Compound & Space group & System & Functional & Remark & Result \\
\hline
ceria (CeO2) & Fm-3m & Sc on Ce's site next to a vacancy of O, charge +1, atom: Sc with 7 O at 2.12 to 2.27 Å, part of the defect & PBEsol ΔSCF on r2SCAN geometries & such values missed their lab check, which had only other elements & Sc 2p core-level shift with respect to Sc_Ce in the -1 charge state -0.21 eV \\
monoclinic O2Zr & P2_1/c & Sc-for-Zr substitution adjacent to a Ti-for-Zr substitution, charge -1, atom: Sc with 7 O at 2.06 to 2.31 Å, part of the defect & PBEsol ΔSCF on r2SCAN geometries & such values missed their lab check, which had only other elements & Sc 2p core-level shift with respect to Sc_Zr in the -1 charge state 0.12 eV \\
monoclinic HfO2 & P21/c & Sc on Hf's site next to interstitial Li, charge 0, atom: Sc with 7 O at 2.07 to 2.37 Å and 1 Li at 2.36 Å, part of the defect & HSE06 ΔSCF on r2SCAN geometries & such values missed their lab check, which had only other elements & Sc 2p core-level shift with respect to Sc_Hf in the -1 charge state 0.15 eV \\
cubic O3Sc2 & - & F-for-O substitution adjacent to an O vacancy defect, charge +1, atom: Sc with 4 O at 2.03 to 2.15 Å and 1 F at 2.27 Å, 2.0 Å from the defect & r2SCAN ΔSCF & such values missed their lab check, which had only other elements & ΔEB(Sc 2p) relative to the same site in the perfect lattice -0.50 eV; Sc 2p core-level shift with respect to the site-averaged pristine bulk value -0.52 eV; initial-state component of the scandium 2p XPS chemical shift, referenced to the same crystallographic site in the defect-free host 0.36 eV; final-state contribution to the Sc 2p core-level shift relative to the same site in the perfect crystal -0.86 eV \\